According to rev-vdW-DF2, *CH3OH + *O → *CH3O + *OH on Mo(110) (remark: this method missed its lab check; a lower minimum lies just before the saddle) has a barrier height from the separately adsorbed reactants of 0.17 eV.
According to r2SCAN+rVV10//rev-vdW-DF2, the reaction N(CH3)2* + N2H4* → HN(CH3)2* + NH2NH* on Mo/N-terminated β-Mo2N(001) (remark: the same calculation in rev-vdW-DF2 missed its lab check; a lower minimum lies just before the saddle; the top lies below the separated reactants or products) has a barrier height from the separately adsorbed reactants of -0.23 eV.
According to optB88-vdW//rev-vdW-DF2, the reaction NH2* + O* → NH* + OH* on Ru(10-11) (remark: the same calculation in rev-vdW-DF2 missed its lab check; the barrier may be too low, as DFT didn't follow the whole path) has a barrier height from the separately adsorbed reactants of 0.93 eV.
According to RPBE//rev-vdW-DF2, the reaction Rh(CH3)(CO)2* + H* → Rh(CO)2* + CH4* on Rh(111) has a barrier height from the separately adsorbed reactants of 0.63 eV.
At the RPBE//rev-vdW-DF2 level, the surface step Ti(C2H5)I3* + H* ⟶ TiI3* + C2H6* on Al3Ti(110) terminated by Al shows a barrier height from the separately adsorbed reactants of 0.68 eV.
At the optB88-vdW//rev-vdW-DF2 level, the conversion of hexafluoroacetylacetonate and H2O2 to hexafluoroacetylacetone (enol) and OOH on iridium (111) (all species adsorbed) (Hhfac: hexafluoroacetylacetone (enol), hfac: hexafluoroacetylacetonate) (remark: the same calculation in rev-vdW-DF2 missed its lab check; a lower minimum lies just before the saddle; the top lies below the separated reactants or products) shows a barrier height from the separately adsorbed reactants of -0.13 eV.
At the rev-vdW-DF2 level, the reaction IrCp(CO)2* + H* → Ir(CO)2* + CpH* on Al/Ir-terminated IrAl(110) (remark: this method missed its lab check; a much lower path may exist; DFT didn't follow the whole path) shows a barrier height from the separately adsorbed reactants of 1.85 eV.
At the optB88-vdW//rev-vdW-DF2 level, the reaction CH2CN* + O* → CHCN* + OH* on W(110) (remark: the same calculation in rev-vdW-DF2 missed its lab check) shows a barrier height from the separately adsorbed reactants of 1.70 eV.
According to RPBE//rev-vdW-DF2, RuCl2(CO)3* + Al* → RuCl(CO)3* + AlCl* on Al-terminated RuAl(100) (remark: a lower minimum lies just before the saddle) has a barrier height from the separately adsorbed reactants of 0.26 eV.
At the rev-vdW-DF2 level, the reaction Ni(acac)* + H* → Ni* + Hacac* on Ni(111) (Hacac: acetylacetone (enol), acac: acetylacetonate) (remark: this method missed its lab check; the saddle is only one stage's, and another may be higher; DFT didn't follow the whole path) shows a barrier height from the separately adsorbed reactants of 1.26 eV.
At the optB88-vdW//rev-vdW-DF2 level, the reaction Al(N(CH3)2)2* + TiCpCl3* → Al(N(CH3)2)2Cl* + TiCpCl2* on Al-terminated γ-TiAl(110) (remark: the same calculation in rev-vdW-DF2 missed its lab check; close to its periodic image, so may depend on the cell's size; a lower minimum lies just before the saddle; the top lies below the separated reactants or products) shows a barrier height from the separately adsorbed reactants of -0.27 eV.
According to r2SCAN+rVV10//rev-vdW-DF2, the reaction Ni(dmap)* + H* → Ni* + Hdmap* on Al/Ni-terminated NiAl(110) (Hdmap: 1-dimethylamino-2-propanol, dmap: 1-dimethylamino-2-propoxide) (remark: the same calculation in rev-vdW-DF2 missed its lab check) has a barrier height from the separately adsorbed reactants of 1.94 eV.
At the rev-vdW-DF2 level, the reaction OCHNCHO* + O* → OCHNCO* + OH* on Cu(111) (remark: this method missed its lab check) shows a barrier height from the separately adsorbed reactants of 1.55 eV.
According to r2SCAN+rVV10//rev-vdW-DF2, the reaction TiCpCl3* + H* → TiCpCl2* + HCl* on Si-terminated C54-TiSi2(111) (remark: the same calculation in rev-vdW-DF2 missed its lab check; only an estimate, as no saddle converged) has a barrier height from the separately adsorbed reactants of 0.99 eV.
According to RPBE//rev-vdW-DF2, the reaction NH2* + NH* → NH3* + N* on Hf/N-terminated HfN(100) (remark: the program warned about an electronic state; the top lies below the separated reactants or products) has a barrier height from the separately adsorbed reactants of 1.29 eV.
According to optB88-vdW//rev-vdW-DF2, SiCl* + H* → HCl* + Si* on TaSi2 (10-12), Si-terminated surface (remark: the same calculation in rev-vdW-DF2 missed its lab check) has a barrier height from the separately adsorbed reactants of 1.79 eV.